DFT results

* vacuum-separated HfO2 (-111) slab containing 6 cation layers and constructed from the monoclinic structure (space group P21/c), with 2 H2O taken up on each face, doped with 1 Si for Hf per 44 Å² cell, dopants in the middle layers: PBEsol on r2SCAN+rVV10 geometries (remark: not checked against measurements) reaction energy for Si doping from alpha-cristobalite, expelling monoclinic-phase HfO2 1.884 eV per Si
* 6-cation-layer unsupported (101) slab of anatase TiO2 (space group I41/amd), 2×1 cell, bare, doped with 1 Si for Ti per 39 Å² cell, dopants in the outermost cation layer: PBEsol on r2SCAN+rVV10 geometries (remark: not checked against measurements) solution energy (taking up α-cristobalite and giving off rutile TiO2) 0.875 eV per Si, doping-induced shift of the dopant-side vacuum level relative to the far-side vacuum level 0.18 eV